DFT results

AlScSb2 in P3m1, pressure: 4 GPa by r²SCAN → mean atomic volume 30.5 Å^3/atom
Al2AgNi in R3m, +3% equibiaxial strain in (0001) by GGA-PBEsol → mean atomic volume 15.1 Å^3/atom
MoReO6 in P4/mnc by r2SCAN+rVV10 (remark: doubtful: the cells may differ in a second way, such as a distortion that only some of them made, so their differences needn't come from the stated change) → mean atomic volume 13.3 Å^3/atom
HfCoNa2O4 in C2/m by GGA-PBEsol → mean atomic volume 11.3 Å^3/atom